DFT results

1. interstitial O near the interface of SiO₂ with GaN of either polarity, 0.2 Å into the GaN from interface 1, the Ga face, (0001), of GaN against SiO2, bonded to 2 Ga + 1 N at charge +2, bonded to 3 Ga at charge -2: TASK (remark: one site in one model; one charge is only metastable; the same calculation in HSE06 missed its lab check) defect transition level (+2/+1) above EV of GaN -0.67 eV, defect transition level (+1/0) above EV of GaN -0.28 eV